Simulation summary

crystal & theory & remark & result \\
\hline
R-3m Ti8C5(01-12) on Fm-3m Au(100), fit 4 & r2SCAN+rVV10 & - & work of separation 3.72 J/m²; shortest distance across 2.21 Å; contact potential -1.01 eV \\
film of orthorhombic NiSi(001) on monoclinic TaS$_{3}$(10$\bar{1}$) & r2SCAN+rVV10 & - & work of separation 0.863 J/m²; shortest distance across 2.15 Å; contact potential -0.236 eV \\
film of cubic Mg$_{2}$Ge(111) on InSe(0001) [P6$_{3}$/mmc] & r2SCAN+rVV10 & - & work of separation 0.361 J/m²; shortest distance across 2.95 Å; interface dipole -0.742 eV \\
Pnma Ca2GeO4(101) on F-43m InSb(100) & r2SCAN+rVV10 & - & work of separation 0.961 J/m²; shortest distance across 2.09 Å; interface dipole -2.04 eV \\
film of face-centered cubic Al(110) on cubic ZrO$_{2}$(110), fit 3 & r2SCAN+rVV10 & this method failed a lab check: work of separation & work of separation 1.38 J/m² \\
Fm-3m NbN(100) on Ia-3 AgSbF6(100) & r2SCAN+rVV10 & this method failed a lab check: work of separation & work of separation 2.26 J/m² \\
film of cubic FeNi$_{3}$(100) on t-ZrO$_{2}$(100), fit 3 & r2SCAN+rVV10 & this method failed a lab check: work of separation & work of separation 1.84 J/m² \\
P63/mmc TaS2(0001) on Fd-3m ZnGa2O4(111) & r2SCAN+rVV10 & this method failed a lab check: work of separation & work of separation 1.00 J/m² \\
film of monoclinic YTaO$_{4}$(001) on trigonal La$_{2}$O$_{3}$(01$\bar{1}$1), fit 3 & r2SCAN+rVV10 & - & work of separation 1.80 J/m²; shortest distance across 2.02 Å; interface dipole 1.96 eV \\
film of tetragonal MoO$_{2}$(100) on matlockite-type CaHBr(001) & r2SCAN+rVV10 & this method failed a lab check: work of separation & work of separation 0.184 J/m² \\
film of tetragonal MnIr(112) on orthorhombic Sb$_{2}$S$_{3}$(101), fit 2 & r2SCAN+rVV10 & this method failed a lab check: work of separation & work of separation 2.34 J/m² \\
I4/mmm Pt2Si(101) on I41/amd LuPO4(100) & r2SCAN+rVV10 & this method failed a lab check: work of separation & work of separation 0.728 J/m² \\